DFT results

Q: What does r2SCAN give for near-interfacial H_i defect in an a-HfO2/a-In3GaZn2O8 stack (3.6 Å from interface 2 in a-In3GaZn2O8, bonded to 1 O for q = +1 and to 1 In for q = -1) (remark: one site in one model; one charge is only metastable; the same calculation in HSE06 missed its lab check)?
A: The transition level above valence band of amorphous In3GaZn2O8 (+1/-1) is 2.43 eV.

Q: What does r2SCAN ΔSCF give for the point defect Ti_{Mo} in 2H-molybdenum(IV) sulfide (2H polytype, at the measured lattice, charge -2, atom: Mo with 6 S at 2.39 to 2.41 Å, 3.2 Å from the defect) (remark: such values missed their lab check, which had only other elements)?
A: The core-level Mo 3d binding-energy shift (relative to the perfect crystal) is -0.98 eV, the initial-state part of the Mo 3d shift (relative to the perfect crystal) is -0.96 eV and the final-state (screening) part of the Mo 3d shift (relative to the perfect crystal) is -0.02 eV.

Q: What does ωB97M(2)//PBE0-D3(BJ) give for the gas-phase reaction GeH3(NEtMe) → GeH4 + MeN=CHMe (remark: not checked against measurements)?
A: The reaction enthalpy at 298 K is 68.6 kJ/mol.

Q: What does rev-vdW-DF2 give for the elementary step SiH3SiH2SiH2* + * → SiH3SiH2* + SiH2* on Si-terminated TaSi2(10-12) (remark: this method missed its lab check)?
A: The activation barrier from the adsorbed reactant is 0.55 eV.

Q: What does HSE06 on r2SCAN geometries give for GaAs (F-43m) with a substitutional bismuth concentration of 1.4×10²¹ cm⁻³ (6.25% of the arsenic sublattice) (neutral dopants in a periodic supercell, undoped r2SCAN lattice parameters, without SOC) (remark: not checked against measurements)?
A: The band velocity relative to the undoped band's (corrected for the array's band folding, conduction band, at the level that one electron per dopant would reach) is 1.02, the spectral weight kept by the unfolded band (conduction band, at the level that one electron per dopant would reach) is 96 %, the share of the band on Bi (conduction band, at the level that one electron per dopant would reach) is 2.2 % and the share of the band on the replaced atom before doping (conduction band, at the level that one electron per dopant would reach) is 2.4 %.

Q: What does r2SCAN give for w-AlN:(Si,C) with Si substituting 2.08% of cations and C substituting 2.08% of anions (zero pressure, one Al47SiCN47 SQS, single-domain state) (remark: the same calculation in r2SCAN+rVV10 missed its lab check)?
A: The piezoelectric constant d33 is 4.9 pm/V, the piezoelectric constant d31 is -2.0 pm/V, the piezoelectric constant d15 is -2.4 pm/V and the piezoelectric constant d33,f of a clamped film (along c) is 3.80 pm/V.

Q: What does ωB97M-V//ωB97X-D3(BJ) give for the dissociative (e,2e) reaction of gas-phase AsO2Cl leading to neutral AsOCl and the O⁺ ion (remark: not checked against measurements)?
A: The thermochemical threshold energy at 0 K is 16.44 eV.

Task: estimate the HSE06 on r2SCAN+rVV10 geometries result for a free-standing (100) film of 8 cation layers cut from tetragonal (P42/nmc) HfO2 (indexed on a 3.6 × 3.6 × 5.2 Å cell, with 1 × (O replaced by NH) on each face per 37 Å² cell) (remark: not checked against measurements; the film left that phase as it relaxed, and what it became depends on the search).
Answer: excess energy per surface area (mean of both faces, relative to the crystal and free NH3 and H2O at 0 K) 1.664 J/m² and energy relative to the bulk monoclinic (P21/c) phase and free NH3 and H2O at 0 K 632.0 meV per cation